## TiCrCl6, 2D form
DFT (PBEsol) results
remark: doubtful: the cell and its end members may not have kept one structure
ΔE_mix vs. isostructural 2D CrCl3 and 2D TiCl3: 17.34 meV atom⁻¹